Computed values

Pb2Rb2Ge2O9 (space group Cmcm)
functional: r²SCAN
net magnetic moment μ: 0.0 μB/atom

V2FeSbO8 (space group P1)
functional: r2SCAN+U
theoretical minimum vertical gap between the valence and conduction bands: 1.03 eV

Be4Ni3B3 (space group P6_3mc)
functional: GGA-PBE
net magnetic moment μ: 0.0 μB/atom

B6O (space group R-3m)
functional: GGA-PBE
net magnetic moment μ: 0.0 μB/atom

Th2KSbTe3 (space group Cc)
functional: r2SCAN+rVV10
D_calc: 7.54 g/cm3
signed distance to the hull of all other phases (positive above): 81 meV atom⁻¹
atomisation energy per atom: 4.71 eV/atom

SnPtFe (space group Amm2)
functional: GGA-PBE
D_calc: 11.73 g/cm3
signed distance to the hull of all other phases (positive above): 252 meV atom⁻¹
atomisation energy per atom: 4.67 eV/atom
D(E_F): 0.59 per eV per atom

IrNaSe2 (space group R-3m)
functional: r2SCAN+rVV10
volume: 20 Å³/atom

MoN (space group P-6m2)
functional: r²SCAN
D_calc: 9.11 g/cm3
atomisation energy per atom: 5.69 eV/atom
D(E_F): 0.43 per eV per atom
lab value: MoN (hexagonal): density = 9.18 g/cm³ (theoretical (full) density)

WMg3N4 (space group Cmcm)
functional: r²SCAN
net magnetic moment μ: 0.0 μB/atom

BaReO3Cl3 (space group Pmn21)
functional: r2SCAN+rVV10
net magnetic moment μ: 0.0 μB/atom

zavaritskite (BiOF)
functional: r²SCAN
D_calc: 9.30 g/cm3
signed distance to the hull of all other phases (positive above): -24 meV atom⁻¹
lab value: density = 9.1 g/cm³ (E0_1 type)

Pd2HfMgSb2 (space group I-42d)
functional: r²SCAN
net magnetic moment μ: 0.0 μB/atom